Simulation summary

1. FeCl3 in R-3: PBE+U ΔH_f -1.06 eV/atom; vs expt.: FeCl3 (trigonal, R-3): formation enthalpy -397 kJ/mol
2. trigonal LiMgAlAs₂ in P3m1: PBE ΔH_f -0.57 eV/atom
3. monoclinic Na₃Cu₂(PO₄)₃ in C2/c: r2SCAN ΔH_f -1.92 eV/atom
4. Cs2KBiBr6 in I4/m: r2SCAN+rVV10 ΔH_f -1.59 eV/atom
5. hexagonal RbCdAs in P6̄m2: HSEsol ΔH_f -0.44 eV/atom
6. monoclinic YSi₃N₅ in P2₁: PBE ΔH_f -1.05 eV/atom
7. tetragonal SrAl₂Se₄ in I4̄: r2SCAN+rVV10 ΔH_f -1.41 eV/atom
8. trigonal Ba₈Hf₃Nb₄O₂₄ in P3̄m1: HSE06 ΔH_f -3.19 eV/atom
9. tetragonal CsVOF₃ in P4bm: r2SCAN ΔH_f -3.06 eV/atom
10. orthorhombic Cd₂ClF₃ in Cmcm: HSE06 ΔH_f -2.02 eV/atom
11. trigonal Mg₂CdSb₂ in P3m1: r2SCAN ΔH_f -0.35 eV/atom
12. orthorhombic ScTi₂Se₄ in Cmmm: r2SCAN ΔH_f -1.48 eV/atom
13. (NH4)2(Br3)Br in P2221: r2SCAN+rVV10 ΔH_f -0.50 eV/atom
14. orthorhombic TlOF in Fddd: r2SCAN ΔH_f -1.35 eV/atom
15. orthorhombic LiMg₂AlS₄ in Pmn2₁: PBE ΔH_f -1.37 eV/atom
16. Li4PbO4 in C2/c: r2SCAN ΔH_f -1.66 eV/atom
17. orthorhombic Rb₂PbO₂F₂ in Pbam: r2SCAN ΔH_f -2.00 eV/atom
18. monoclinic FeGaO₃ in Pc: r2SCAN ΔH_f -1.83 eV/atom
19. spinel LiCr₂O₄: r2SCAN ΔH_f -2.32 eV/atom
20. rhombohedral KAg₂F₂ in R3̄m: r2SCAN ΔH_f -1.58 eV/atom
21. triclinic NaLu(IO₃)₄ in P1: PBE ΔH_f -0.89 eV/atom
22. Cs3ZnH5 in I4/mcm: r2SCAN ΔH_f -0.33 eV/atom
23. tetragonal ordered Be₃As₀.₅P₁.₅ in P4₂/nmc: r2SCAN+rVV10 ΔH_f -0.29 eV/atom
24. tetragonal MnGeAs₂ in I4̄2d: PBE ΔH_f 0.02 eV/atom
25. β-VTeO4 in P21/c: r2SCANh ΔH_f -1.89 eV/atom
26. triclinic CaSiO(OH)₃Cl in P1: r2SCAN+rVV10 ΔH_f -2.14 eV/atom
27. tetragonal TiB in I4₁/amd: r2SCAN ΔH_f -0.86 eV/atom; vs expt.: TiB (Pnma): formation enthalpy -160.25 kJ/mol, or -0.83042 eV/atom (single crystal, 298.15 K, reduced from 2340 K using estimated entropy and heat capacity; uncertainty 38 kJ/mol, Knudsen effusion mass spectrometry)
28. orthorhombic Y₂ZnGe in Cmcm: r2SCAN ΔH_f -0.57 eV/atom
29. orthorhombic MgV₃Ni₂B₄ in Pmmm: PBE ΔH_f -0.55 eV/atom
30. Cs2AgAuO2 in Imm2: r2SCAN ΔH_f -0.91 eV/atom
31. tetragonal TlNi₂Se₂ in I4/mmm: r2SCAN+rVV10 ΔH_f -0.31 eV/atom
32. tetragonal LaOBr in P4/nmm: HSEsol ΔH_f -3.23 eV/atom